Relaxed structures from a DFT study of Ge on As's site in InAl3As4 (P-43m)

They can include metastable forms and reference structures, such as a clean host or a free molecule. Learned potentials proposed many of the starting structures, and made any amorphous part.

A periodic cell (Al18As23GeIn6, charge -1), relaxed in r2SCAN:
48
Lattice="-5.7807 -5.7807 5.7807 -5.7807 5.7807 5.7807 -5.7807 0 -11.5614" pbc="T T T"
As -7.294 1.516 -7.294
Al -8.689 -2.904 -5.775
In -11.553 -0.017 -5.781
In -5.774 0.009 -5.807
Al -8.675 2.889 -5.79
In -11.5 -5.727 -5.731
Ge -10.035 -4.253 -4.256
As -7.273 -1.488 -4.296
As -10.054 1.505 -4.279
Al -11.55 -2.902 -2.915
Al -5.8 -2.882 -2.887
Al -8.671 -0.009 -2.894
Al -2.886 0.001 -2.9
Al -11.565 2.888 -2.901
Al -5.772 2.878 -2.907
As -7.283 -4.292 -1.502
As -10.072 -1.487 -1.496
As -4.273 -1.509 -1.511
As -13.064 1.514 -1.517
As -7.284 1.503 -1.511
As -10.047 4.253 -1.5
Al -8.667 -2.88 -0.019
In -11.576 0.011 0.008
In -5.776 0 -0.003
Al -8.68 2.873 0.006
As -10.041 -4.278 1.487
As -13.061 -1.523 1.509
As -7.288 -1.501 1.503
As -10.065 1.507 1.525
As -4.265 1.51 1.489
As -7.286 4.264 1.5
Al -5.789 -2.885 2.9
Al -14.477 -0.001 2.869
Al -8.673 0.001 2.894
Al -2.875 0.001 2.869
Al -5.773 2.883 2.884
As -4.259 -1.494 4.25
As -7.283 -4.296 4.271
As -10.059 -1.51 4.27
As -7.281 1.501 4.275
As -4.295 4.269 4.271
Al -8.655 -2.888 5.766
In -11.556 0.004 5.787
Al -8.67 2.886 5.785
As -7.301 -1.495 7.292
As -10.06 1.511 7.296
As -7.278 4.274 7.259
Al -8.68 0 8.681

A periodic cell (Al18As23GeIn6, charge +1), relaxed in r2SCAN:
48
Lattice="-5.7807 -5.7807 5.7807 -5.7807 5.7807 5.7807 -5.7807 0 -11.5614" pbc="T T T"
As -7.306 -1.5 -9.993
As -7.325 1.508 -7.264
Al -8.658 -2.866 -5.856
In -5.755 0.012 -5.802
Al -8.668 2.88 -5.748
As -7.285 -1.491 -4.309
As -10.067 1.503 -4.285
Ge -9.932 -4.158 -4.166
Al -11.691 -2.901 -2.931
Al -5.791 -2.885 -2.919
Al -8.671 -0.003 -2.919
Al -2.898 0 -2.898
Al -11.532 2.877 -2.88
Al -5.776 2.872 -2.891
As -10.07 -1.536 -1.57
As -7.313 -4.267 -1.542
As -15.79 -1.466 -1.482
As -4.287 -1.5 -1.515
As -13.053 1.51 -1.539
As -7.291 1.496 -1.51
As -10.046 4.244 -1.481
Al -8.685 -2.886 -0.027
In -11.572 -0.014 -0.026
In -5.783 0.015 -0.002
Al -8.665 2.871 0.014
As -10.048 -4.264 1.496
As -13.031 -1.536 1.491
As -7.31 -1.485 1.478
As -10.07 1.493 1.488
As -4.287 1.534 1.505
As -7.288 4.292 1.504
Al -5.794 -2.848 2.856
Al -14.451 -0.096 2.875
Al -8.685 0.013 2.883
Al -2.925 0.037 2.906
Al -5.801 2.918 2.902
As -4.299 -1.482 4.245
As -7.306 -4.205 4.276
As -10.075 -1.488 4.257
As -7.295 1.522 4.278
In -5.935 5.689 5.686
Al -8.72 -2.84 5.785
In -11.58 0.007 5.755
In -5.788 0.007 5.77
Al -8.683 2.904 5.774
As -7.338 -1.457 7.264
As -10.096 1.526 7.27
Al -8.68 0.053 8.646

A periodic cell (Al18As23GeIn6, charge +1, atomic moments summing to 1.1 μB), relaxed in r2SCAN with forces of up to 0.15 eV/Å left:
48
Lattice="-5.7807 -5.7807 5.7807 -5.7807 5.7807 5.7807 -5.7807 0 -11.5614" pbc="T T T"
As -7.291 -1.496 -10.036
As -7.335 1.49 -7.242
Al -8.596 -2.915 -5.853
In -5.766 0.004 -5.786
Al -8.691 2.891 -5.759
As -7.28 -1.518 -4.288
As -10.055 1.489 -4.285
Ge -10.006 -4.193 -4.222
Al -11.659 -2.917 -2.865
Al -8.676 -0.02 -2.906
Al -2.883 -0.015 -2.888
Al -11.53 2.89 -2.922
Al -5.77 2.869 -2.889
As -13.017 1.492 -1.564
As -7.287 -4.243 -1.519
As -15.823 -1.477 -1.49
As -10.066 -1.534 -1.533
As -4.274 -1.5 -1.502
As -7.295 1.497 -1.521
As -10.054 4.27 -1.506
Al -8.681 -2.882 0
In -11.555 -0.008 -0.015
In -5.779 0.013 0.005
Al -8.659 2.875 0.003
As -10.038 -4.282 1.511
As -13.037 -1.529 1.489
As -7.294 -1.496 1.499
As -10.056 1.497 1.496
As -4.274 1.523 1.514
As -7.283 4.278 1.498
Al -5.792 -2.877 2.88
Al -14.377 -0.063 2.921
Al -8.672 0.007 2.887
Al -2.909 0.004 2.894
Al -11.54 2.899 2.877
Al -5.788 2.905 2.903
As -7.3 -4.252 4.27
As -10.062 -1.501 4.26
As -4.278 -1.52 4.274
As -7.282 1.503 4.278
In -5.808 -5.762 5.781
Al -8.693 -2.875 5.777
In -11.557 -0.003 5.775
In -5.782 -0.016 5.779
Al -8.659 2.9 5.771
As -7.311 -1.5 7.277
As -10.063 1.532 7.278
Al -8.682 0.013 8.649

A periodic cell (Al18As23GeIn6, charge +3), relaxed in r2SCAN with forces of up to 0.12 eV/Å left:
48
Lattice="-5.7807 -5.7807 5.7807 -5.7807 5.7807 5.7807 -5.7807 0 -11.5614" pbc="T T T"
As -7.292 -1.482 -9.989
As -7.36 1.48 -7.212
Al -8.556 -2.891 -5.904
In -5.756 0.005 -5.802
Al -8.701 2.886 -5.736
As -7.273 -1.524 -4.285
As -10.065 1.481 -4.293
Ge -9.865 -4.07 -4.076
Al -8.674 -0.021 -2.924
Al -2.893 -0.012 -2.893
Al -11.511 2.88 -2.923
Al -5.769 2.852 -2.882
Al -11.74 -2.923 -2.841
As -10.049 -1.567 -1.571
As -12.999 1.486 -1.576
As -7.3 -4.209 -1.538
As -15.787 -1.456 -1.479
As -4.267 -1.491 -1.502
As -7.306 1.492 -1.528
As -10.053 4.257 -1.497
Al -8.692 -2.883 0.021
In -11.552 -0.02 -0.032
In -5.779 0.008 0.004
Al -8.642 2.858 0.015
As -10.051 -4.287 1.511
As -13.019 -1.538 1.476
As -7.303 -1.484 1.493
As -10.048 1.479 1.484
As -4.289 1.536 1.517
As -7.291 4.291 1.501
Al -5.804 -2.859 2.864
Al -8.668 0.011 2.888
Al -2.939 0.02 2.905
Al -11.506 2.901 2.864
Al -5.798 2.913 2.906
Al -14.29 -0.16 3.003
As -10.066 -1.499 4.243
As -7.319 -4.212 4.258
As -4.292 -1.524 4.275
As -7.284 1.511 4.287
In -5.946 5.699 5.658
Al -8.725 -2.866 5.78
In -11.531 -0.039 5.79
In -5.792 -0.018 5.77
Al -8.653 2.914 5.768
As -7.32 -1.5 7.262
As -10.071 1.558 7.271
Al -8.679 0.027 8.627

A periodic cell (Al18As23GeIn6, charge +3, atomic moments summing to 1.1 μB), relaxed in r2SCAN with forces of up to 0.14 eV/Å left:
48
Lattice="-5.7807 -5.7807 5.7807 -5.7807 5.7807 5.7807 -5.7807 0 -11.5614" pbc="T T T"
As -7.297 -1.498 -9.996
As -7.339 1.474 -7.248
Al -8.576 -2.801 -5.935
In -5.746 0.007 -5.817
Al -8.692 2.877 -5.748
As -7.289 -1.526 -4.254
As -10.071 1.489 -4.289
Ge -9.813 -4.047 -4.015
Al -8.668 0.024 -2.908
Al -2.885 -0.019 -2.886
Al -11.523 2.88 -2.907
Al -5.767 2.855 -2.875
Al -11.752 -2.821 -2.827
As -10.018 -1.56 -1.56
As -13.036 1.487 -1.551
As -7.284 -4.251 -1.523
As -15.787 -1.48 -1.493
As -4.266 -1.506 -1.508
As -7.282 1.492 -1.51
As -10.052 4.235 -1.482
Al -8.673 -2.914 0.018
In -11.579 -0.013 -0.013
In -5.782 -0.012 -0.008
Al -8.634 2.864 0.013
As -10.054 -4.296 1.521
As -13.023 -1.555 1.482
As -7.299 -1.503 1.486
As -10.028 1.473 1.481
As -4.296 1.523 1.498
As -7.289 4.287 1.505
Al -5.796 -2.869 2.855
Al -8.657 -0.012 2.887
Al -2.933 0.027 2.879
Al -11.514 2.868 2.871
Al -5.799 2.904 2.894
Al -14.334 -0.151 2.975
As -10.059 -1.505 4.245
As -4.311 -1.489 4.248
As -7.307 -4.211 4.27
As -7.29 1.513 4.271
In -5.943 5.666 5.645
Al -8.722 -2.869 5.786
In -11.53 -0.047 5.789
In -5.795 0.009 5.768
Al -8.661 2.895 5.766
As -7.335 -1.468 7.254
As -10.081 1.541 7.266
Al -8.698 0.041 8.637

A periodic cell (Al18As23GeIn6, atomic moments summing to 0.5 μB), relaxed in r2SCAN with forces of up to 0.13 eV/Å left:
48
Lattice="-5.7807 -5.7807 5.7807 -5.7807 5.7807 5.7807 -5.7807 0 -11.5614" pbc="T T T"
As -7.296 -1.495 -10.036
As -7.318 1.515 -7.277
Al -8.683 -2.888 -5.831
In -5.767 0.014 -5.803
Al -8.679 2.89 -5.768
As -7.29 -1.494 -4.314
As -10.064 1.505 -4.283
Ge -10.002 -4.217 -4.234
Al -11.638 -2.905 -2.935
Al -5.805 -2.879 -2.908
Al -8.676 -0.009 -2.912
Al -2.894 0.002 -2.896
Al -11.551 2.889 -2.895
Al -5.776 2.875 -2.9
As -7.313 -4.28 -1.539
As -15.827 -1.477 -1.491
As -10.082 -1.516 -1.547
As -4.288 -1.502 -1.516
As -13.058 1.514 -1.535
As -7.295 1.501 -1.516
As -10.051 4.248 -1.49
Al -8.682 -2.881 -0.035
In -11.573 -0.003 -0.015
In -5.784 0.014 -0.002
In -0.032 0.017 0.005
Al -8.674 2.874 0.009
As -10.043 -4.266 1.49
As -13.046 -1.53 1.497
As -7.309 -1.491 1.484
As -10.074 1.504 1.504
As -4.283 1.53 1.5
As -7.29 4.282 1.501
Al -5.801 -2.862 2.874
Al -14.475 -0.056 2.859
Al -8.685 0.011 2.885
Al -2.907 0.024 2.887
Al -5.791 2.912 2.901
As -4.289 -1.483 4.242
As -7.301 -4.243 4.273
As -10.078 -1.491 4.262
As -7.297 1.518 4.273
Al -8.699 -2.857 5.772
In -11.58 0.019 5.766
In -5.788 0.001 5.772
Al -8.679 2.906 5.779
As -7.33 -1.47 7.272
As -10.084 1.526 7.28
Al -8.687 0.033 8.662

A periodic cell (Al18As23GeIn6, charge +2, atomic moments summing to 0.5 μB), relaxed in r2SCAN with forces of up to 0.15 eV/Å left:
48
Lattice="-5.7807 -5.7807 5.7807 -5.7807 5.7807 5.7807 -5.7807 0 -11.5614" pbc="T T T"
As -7.303 -1.487 -9.987
As -7.358 1.491 -7.23
Al -8.604 -2.887 -5.894
In -5.758 0.014 -5.795
Al -8.699 2.89 -5.741
As -7.288 -1.514 -4.303
As -10.071 1.489 -4.291
Ge -9.911 -4.109 -4.124
Al -11.736 -2.919 -2.884
Al -8.681 -0.017 -2.925
Al -2.897 -0.003 -2.894
Al -11.521 2.884 -2.91
Al -5.781 2.864 -2.888
As -10.072 -1.559 -1.581
As -13.024 1.496 -1.573
As -7.316 -4.231 -1.549
As -4.283 -1.491 -1.509
As -15.794 -1.449 -1.481
As -7.31 1.496 -1.526
As -10.058 4.255 -1.487
In -0.154 -0.064 -0.095
Al -8.695 -2.879 -0.009
In -11.56 -0.015 -0.036
In -5.785 0.023 -0.001
Al -8.658 2.868 0.012
As -10.049 -4.267 1.507
As -13.027 -1.534 1.476
As -7.313 -1.481 1.481
As -10.069 1.491 1.482
As -4.292 1.544 1.511
As -7.295 4.295 1.498
Al -5.805 -2.851 2.853
Al -14.378 -0.121 2.932
Al -8.682 0.018 2.88
Al -2.942 0.03 2.902
Al -11.543 2.904 2.863
Al -5.804 2.926 2.906
As -10.079 -1.488 4.242
As -7.317 -4.201 4.263
As -4.303 -1.505 4.259
As -7.297 1.523 4.275
Al -8.731 -2.847 5.776
In -11.57 -0.004 5.761
In -5.8 0.001 5.765
Al -8.668 2.917 5.77
As -7.336 -1.477 7.258
As -10.091 1.548 7.262
Al -8.69 0.044 8.626

A periodic cell (Al18As23GeIn6, charge +2, atomic moments summing to 1.6 μB), relaxed in r2SCAN with forces of up to 0.17 eV/Å left:
48
Lattice="-5.7807 -5.7807 5.7807 -5.7807 5.7807 5.7807 -5.7807 0 -11.5614" pbc="T T T"
As -7.331 1.489 -7.269
Al -8.616 -2.822 -5.896
In -5.776 0.008 -5.799
Al -8.705 2.895 -5.776
As -7.302 -1.513 -4.267
As -10.075 1.504 -4.292
Ge -9.984 -4.199 -4.19
Al -8.686 0.018 -2.907
Al -2.893 -0.017 -2.893
Al -11.55 2.9 -2.924
Al -5.779 2.87 -2.892
Al -11.694 -2.828 -2.846
As -7.29 -4.254 -1.52
As -10.046 -1.525 -1.535
As -4.288 -1.496 -1.514
As -13.054 1.502 -1.547
As -7.298 1.509 -1.524
As -10.072 4.259 -1.499
Al -8.686 -2.903 0
In -11.577 0.002 -0.017
In -5.797 0.005 -0.008
Al -8.657 2.881 -0.002
As -10.055 -4.285 1.514
As -13.045 -1.534 1.477
As -7.307 -1.502 1.484
As -1.523 -1.488 1.513
As -10.046 1.499 1.488
As -4.304 1.535 1.499
As -7.297 4.289 1.492
Al -5.812 -2.88 2.863
Al -14.373 -0.091 2.943
Al -8.678 -0.011 2.877
Al -2.924 0.024 2.863
Al -11.548 2.882 2.871
Al -5.813 2.913 2.892
As -4.314 -1.488 4.242
As -7.312 -4.247 4.265
As -10.075 -1.5 4.251
As -7.309 1.512 4.256
In -5.804 -5.737 5.78
Al -8.714 -2.879 5.768
In -11.552 -0.011 5.781
In -5.803 0.016 5.764
Al -8.673 2.903 5.756
As -7.334 -1.476 7.255
As -10.075 1.544 7.268
Al -8.71 0.03 8.646
As -10.06 -1.474 10.061

A periodic cell (Al36As47GeIn12, charge -1), relaxed in r2SCAN:
96
Lattice="5.7807 11.5614 5.7807 5.7807 5.7807 -11.5614 -5.7807 11.5614 -5.7807" pbc="T T T"
Ge 1.533 18.878 -15.807
Al -0.005 14.463 -14.452
Al 2.865 17.346 -14.474
Al 2.893 23.104 -14.447
As 4.275 13.067 -13.065
As 1.511 15.824 -13.056
As 4.271 18.844 -13.069
As 4.264 24.638 -13.076
Al 2.904 8.67 -11.561
In 5.783 11.548 -11.557
In 0.005 11.576 -11.56
Al 2.889 14.447 -11.558
Al -2.89 14.454 -11.552
In 0.001 17.358 -11.588
In 5.78 17.366 -11.559
Al 2.892 20.238 -11.571
As -1.493 15.848 -10.066
As 4.281 15.839 -10.06
As 1.51 18.853 -10.056
As 4.28 21.622 -10.058
As 7.29 24.634 -10.05
As 4.265 10.065 -10.046
As 1.515 13.073 -10.047
As 7.291 13.064 -10.048
As 7.297 18.848 -10.043
Al 2.902 5.769 -8.669
Al 0.007 8.673 -8.669
Al 5.794 8.653 -8.686
Al -2.89 11.55 -8.658
Al 2.882 11.555 -8.669
Al 0.003 14.452 -8.679
Al 5.781 14.451 -8.67
Al 2.891 17.337 -8.674
Al 8.68 17.341 -8.66
Al 5.787 20.238 -8.671
Al 2.892 23.12 -8.668
As 4.25 7.306 -7.286
As 1.494 10.066 -7.271
As 7.27 10.071 -7.268
As -1.508 13.087 -7.308
As 4.264 13.074 -7.289
As 1.504 15.84 -7.286
As 7.285 15.834 -7.282
As 10.053 18.839 -7.287
As 4.272 18.856 -7.294
As 1.503 21.622 -7.28
As 7.286 21.622 -7.279
As 4.268 24.635 -7.288
In 0 5.796 -5.775
Al -2.892 8.682 -5.783
Al 2.88 8.671 -5.774
In -0.028 11.577 -5.777
In 5.782 11.578 -5.771
Al -2.909 14.434 -5.765
Al 2.887 14.453 -5.776
Al 8.677 14.457 -5.767
In 0.007 17.359 -5.777
In 5.786 17.354 -5.78
Al 2.897 20.238 -5.776
In -5.721 11.63 -5.72
As 1.511 7.293 -4.263
As -1.497 10.044 -4.268
As 4.273 10.06 -4.275
As 1.502 13.072 -4.267
As 7.288 13.077 -4.261
As 4.28 15.841 -4.277
As 10.062 15.842 -4.29
As -1.49 15.852 -4.29
As 7.295 18.849 -4.268
As 1.517 18.857 -4.271
As 4.285 21.622 -4.279
Al -0.002 2.89 -2.875
Al -2.889 5.78 -2.888
Al 2.889 5.775 -2.896
Al 0 8.667 -2.889
Al 5.782 8.672 -2.891
Al 2.885 11.557 -2.888
Al -0.013 14.457 -2.886
Al 5.783 14.457 -2.881
Al 2.891 17.339 -2.887
Al 0.011 20.238 -2.882
As 1.514 4.284 -1.513
As 4.269 7.294 -1.514
As 1.499 10.058 -1.497
As 4.265 13.075 -1.507
As 1.502 15.841 -1.499
As 7.282 15.841 -1.494
As 4.271 18.854 -1.511
As 1.489 21.622 -1.499
Al 2.889 8.671 0.004
In 5.779 11.574 0.007
Al 2.888 14.457 0.009
In -0.002 17.359 -0.001
As 4.278 10.055 1.505
As 7.291 13.069 1.516
As 4.281 15.841 1.506

A periodic cell (Al36As47GeIn12, charge +1), relaxed in r2SCAN:
96
Lattice="5.7807 11.5614 5.7807 5.7807 5.7807 -11.5614 -5.7807 11.5614 -5.7807" pbc="T T T"
As 1.492 15.791 -13.061
As 4.246 24.598 -13.094
Al 2.883 14.418 -11.571
In -0.019 17.327 -11.595
Al 2.86 20.192 -11.602
As 4.218 10.059 -10.093
As 1.489 13.053 -10.073
As -1.522 15.821 -10.093
As 4.268 15.818 -10.075
As 1.489 18.824 -10.081
As 7.274 18.834 -10.065
As 4.247 21.594 -10.099
As 7.27 24.603 -10.07
Al 5.641 8.591 -8.738
Al 2.848 11.545 -8.687
Al 5.763 14.431 -8.693
Al -0.006 14.452 -8.71
Al 2.874 17.318 -8.697
Al 8.641 17.309 -8.698
Al 5.749 20.215 -8.703
Al 2.868 23.087 -8.698
Al 5.775 25.981 -8.675
As 7.247 9.977 -7.365
As -1.499 13.055 -7.35
As 4.2 7.251 -7.286
As 1.472 10.036 -7.304
As 4.251 13.049 -7.316
As 1.492 15.825 -7.305
As 7.264 15.824 -7.297
As 4.244 18.837 -7.317
As 10.02 18.866 -7.316
As 1.479 21.597 -7.31
As 7.242 21.607 -7.315
As 4.24 24.609 -7.32
Al -2.919 14.416 -5.877
Al 2.846 8.658 -5.791
In 5.753 11.526 -5.831
In -0.031 11.555 -5.805
Al 2.866 14.432 -5.799
Al 8.647 14.429 -5.812
In -0.016 17.341 -5.804
In 5.747 17.338 -5.805
In 11.476 17.346 -5.814
Al 2.867 20.218 -5.806
Al 8.613 20.23 -5.803
In 5.754 23.122 -5.804
As 1.486 7.26 -4.293
As -1.488 10.012 -4.293
As 4.261 10.03 -4.305
As 1.488 13.044 -4.296
As 7.271 13.032 -4.311
As -1.525 15.81 -4.323
As 4.254 15.817 -4.305
As 10.045 15.827 -4.266
As 1.49 18.844 -4.275
As 7.258 18.828 -4.292
As 4.253 21.598 -4.305
Ge -4.192 13.096 -4.228
Al 2.88 5.76 -2.927
Al -0.004 8.633 -2.901
Al 5.767 8.647 -2.917
Al -2.897 11.484 -2.9
Al 2.871 11.531 -2.917
Al -0.03 14.425 -2.925
Al 5.745 14.419 -2.922
Al 2.867 17.313 -2.91
Al 8.611 17.312 -2.894
Al -0.034 20.227 -2.894
Al 5.752 20.218 -2.911
Al 2.885 23.114 -2.928
As 1.484 4.278 -1.553
As -1.526 7.262 -1.526
As 4.255 7.273 -1.535
As 1.494 10.031 -1.519
As -1.513 13.039 -1.526
As 4.242 13.046 -1.537
As 1.476 15.813 -1.531
As 7.241 15.794 -1.529
As 4.244 18.83 -1.534
As 1.516 21.636 -1.483
In -0.016 5.758 -0.023
Al 2.877 8.647 -0.02
In -0.007 11.543 -0.02
In 5.762 11.553 -0.032
Al 2.864 14.429 -0.028
Al 8.65 14.432 -0.024
In -0.02 17.323 -0.024
In 5.753 17.329 -0.025
Al 2.886 20.204 0.004
As 1.493 7.268 1.49
As 4.266 10.046 1.486
As 7.267 13.05 1.483
As 4.249 15.817 1.473
Al 2.859 5.733 2.847
Al 5.767 14.447 2.851
Al 2.873 17.311 2.871

A periodic cell (Al36As47GeIn12, atomic moments summing to 0.6 μB), relaxed in r2SCAN:
96
Lattice="5.7807 11.5614 5.7807 5.7807 5.7807 -11.5614 -5.7807 11.5614 -5.7807" pbc="T T T"
As 1.501 15.801 -13.059
In 5.752 5.815 -11.562
Al 2.888 14.428 -11.567
In -0.009 17.339 -11.596
Al 2.875 20.212 -11.59
As 4.237 10.06 -10.077
As 1.505 13.06 -10.064
As -1.508 15.829 -10.085
As 4.276 15.825 -10.073
As 1.498 18.834 -10.073
As 4.262 21.603 -10.084
Al 5.703 8.618 -8.716
Al 2.864 11.545 -8.681
Al 5.772 14.438 -8.685
Al 0.001 14.451 -8.701
Al 2.882 17.323 -8.691
Al 5.765 20.221 -8.69
Al 2.879 23.099 -8.687
Al 5.778 25.997 -8.673
As 4.219 7.275 -7.287
As 1.481 10.047 -7.292
As 7.256 10.016 -7.329
As -1.499 13.067 -7.341
As 4.255 13.059 -7.309
As 1.496 15.832 -7.297
As 7.273 15.828 -7.293
As 4.254 18.842 -7.309
As 1.488 21.607 -7.298
As 7.259 21.611 -7.3
As 4.252 24.619 -7.308
Al 2.862 8.665 -5.784
In 5.769 11.549 -5.811
In -0.03 11.562 -5.795
Al -2.911 14.418 -5.84
Al 2.876 14.439 -5.793
Al 8.662 14.442 -5.794
In -0.012 17.346 -5.793
In 5.765 17.344 -5.797
Al 2.878 20.223 -5.796
Al 8.643 20.229 -5.794
In 5.769 23.128 -5.792
As 1.5 7.276 -4.28
As -1.491 10.021 -4.284
As 4.269 10.047 -4.295
As 1.496 13.054 -4.287
As 7.279 13.051 -4.289
As -1.519 15.818 -4.309
As 4.266 15.827 -4.297
As 10.054 15.835 -4.276
As 1.502 18.845 -4.275
As 7.274 18.836 -4.283
As 4.268 21.604 -4.299
Ge -4.214 13.093 -4.236
Al 2.885 5.765 -2.918
Al -0.001 8.645 -2.896
Al 5.773 8.657 -2.91
Al -2.901 11.51 -2.905
Al 2.876 11.54 -2.905
Al -0.02 14.435 -2.91
Al 5.762 14.435 -2.907
Al 2.879 17.32 -2.901
Al 8.641 17.32 -2.891
Al -0.013 20.232 -2.891
Al 5.768 20.221 -2.903
Al 2.891 23.11 -2.909
As 1.497 4.279 -1.542
As -1.521 7.27 -1.523
As 4.26 7.28 -1.531
As 1.497 10.04 -1.511
As -1.516 13.049 -1.523
As 4.253 13.057 -1.527
As 1.486 15.823 -1.519
As 7.257 15.816 -1.513
As -1.526 18.836 -1.526
As 4.255 18.839 -1.525
As 1.504 21.63 -1.492
In -0.01 5.76 -0.017
Al 2.884 8.656 -0.01
In -0.004 11.561 -0.014
In 5.77 11.562 -0.017
Al 2.875 14.439 -0.015
Al 8.657 14.439 -0.011
In -0.012 17.336 -0.015
In 5.767 17.343 -0.01
Al 2.888 20.219 0
As 1.497 7.273 1.494
As 4.272 10.05 1.492
As 1.502 13.059 1.501
As 7.279 13.055 1.497
As 4.262 15.827 1.484
As 1.496 18.834 1.496
Al 2.874 5.749 2.866
Al 2.877 11.542 2.877
Al 5.773 14.449 2.87
Al 2.877 17.321 2.877
As 4.252 13.076 4.253

A periodic cell (Al18As23GeIn6, charge +1), relaxed in HSE06:
48
Lattice="-5.7807 -5.7807 5.7807 -5.7807 5.7807 5.7807 -5.7807 0 -11.5614" pbc="T T T"
As -7.313 -1.503 -9.981
As -7.33 1.505 -7.255
Al -8.648 -2.858 -5.87
In -5.757 0.014 -5.8
Al -8.67 2.881 -5.737
As -7.282 -1.496 -4.306
As -10.07 1.497 -4.284
Ge -9.894 -4.112 -4.116
Al -11.705 -2.891 -2.915
Al -8.672 -0.005 -2.916
Al -2.905 0.003 -2.906
Al -11.524 2.879 -2.879
Al -5.775 2.87 -2.889
As -10.069 -1.542 -1.568
As -7.3 -4.268 -1.534
As -15.778 -1.472 -1.49
As -4.285 -1.495 -1.514
As -13.041 1.507 -1.536
As -7.296 1.496 -1.514
As -10.045 4.247 -1.476
Al -8.681 -2.891 -0.026
In -11.56 -0.015 -0.022
In -5.79 0.011 -0.008
Al -8.663 2.87 0.017
As -10.052 -4.265 1.491
As -13.027 -1.532 1.493
As -7.313 -1.485 1.479
As -10.067 1.491 1.491
As -4.297 1.532 1.496
As -7.286 4.294 1.505
Al -5.79 -2.844 2.849
Al -14.431 -0.093 2.896
Al -8.68 0.016 2.885
Al -2.934 0.051 2.903
Al -11.566 2.893 2.866
Al -5.799 2.914 2.895
As -4.298 -1.478 4.244
As -7.316 -4.193 4.261
As -10.074 -1.488 4.256
As -7.291 1.525 4.279
In -6.013 5.612 5.597
Al -8.724 -2.84 5.788
In -11.575 0.006 5.758
In -5.79 0.007 5.77
Al -8.688 2.901 5.773
As -7.34 -1.455 7.264
As -10.096 1.525 7.269
Al -8.677 0.065 8.643

A periodic cell (Al18As23GeIn6, charge -1), relaxed in HSE06:
48
Lattice="-5.7807 -5.7807 5.7807 -5.7807 5.7807 5.7807 -5.7807 0 -11.5614" pbc="T T T"
As -7.291 1.512 -7.287
Al -8.689 -2.903 -5.774
In -11.552 -0.02 -5.784
In -5.772 0.006 -5.809
Al -8.675 2.89 -5.788
In -11.498 -5.73 -5.733
Ge -10.04 -4.257 -4.261
As -7.27 -1.482 -4.299
As -10.059 1.5 -4.284
Al -11.551 -2.902 -2.915
Al -5.801 -2.882 -2.887
Al -8.672 -0.007 -2.894
Al -2.887 0.003 -2.899
Al -11.567 2.888 -2.901
Al -5.773 2.878 -2.907
As -7.279 -4.295 -1.496
As -10.073 -1.485 -1.494
As -4.274 -1.507 -1.508
As -13.06 1.51 -1.51
As -7.28 1.499 -1.504
As -10.049 4.255 -1.497
Al -8.667 -2.88 -0.017
In -11.575 0.008 0.006
In -5.774 -0.003 -0.006
Al -8.68 2.874 0.007
As -10.046 -4.282 1.482
As -13.058 -1.517 1.506
As -7.285 -1.495 1.5
As -10.07 1.502 1.52
As -4.27 1.506 1.484
As -7.282 4.27 1.497
Al -5.79 -2.886 2.9
Al -14.477 0.001 2.869
Al -8.673 0.003 2.895
Al -2.876 0.003 2.869
Al -5.774 2.882 2.884
As -7.279 -4.299 4.277
As -10.061 -1.508 4.272
As -4.261 -1.492 4.252
As -7.277 1.498 4.282
As -4.297 4.272 4.273
Al -8.655 -2.887 5.767
In -11.554 0.001 5.785
Al -8.67 2.887 5.786
As -7.298 -1.489 7.289
As -10.065 1.507 7.291
As -7.274 4.28 7.255
Al -8.68 0.003 8.682

A periodic cell (Al18As23GeIn6, net moment 1 μB), relaxed in HSE06:
48
Lattice="-5.7807 -5.7807 5.7807 -5.7807 5.7807 5.7807 -5.7807 0 -11.5614" pbc="T T T"
As -7.284 -1.501 -10.025
As -7.305 1.506 -7.268
Al -8.669 -2.89 -5.829
In -5.76 0.001 -5.795
Al -8.662 2.882 -5.759
As -7.282 -1.501 -4.301
As -10.054 1.499 -4.279
Ge -9.984 -4.219 -4.224
Al -11.63 -2.907 -2.923
Al -5.791 -2.887 -2.901
Al -8.666 -0.01 -2.902
Al -2.883 0 -2.891
Al -11.537 2.881 -2.885
Al -5.763 2.87 -2.895
As -7.292 -4.283 -1.52
As -15.808 -1.489 -1.49
As -10.068 -1.525 -1.539
As -4.274 -1.507 -1.51
As -13.042 1.506 -1.525
As -7.282 1.498 -1.51
As -10.038 4.248 -1.487
Al -8.67 -2.887 -0.022
In -11.557 -0.011 -0.011
In -5.774 0.003 -0.002
In -0.039 -0.018 -0.016
Al -8.664 2.87 0.013
As -10.035 -4.276 1.494
As -13.031 -1.533 1.503
As -7.291 -1.498 1.493
As -10.062 1.498 1.508
As -4.278 1.523 1.502
As -7.281 4.279 1.506
Al -5.782 -2.87 2.878
Al -14.45 -0.056 2.874
Al -8.671 0.006 2.887
Al -2.899 0.025 2.892
Al -5.783 2.905 2.902
As -4.276 -1.484 4.248
As -7.288 -4.245 4.278
As -10.058 -1.499 4.266
As -7.283 1.511 4.28
Al -8.686 -2.865 5.782
In -11.563 0.003 5.77
In -5.776 -0.006 5.778
Al -8.666 2.9 5.782
As -7.32 -1.473 7.28
As -10.07 1.517 7.278
Al -8.674 0.033 8.666
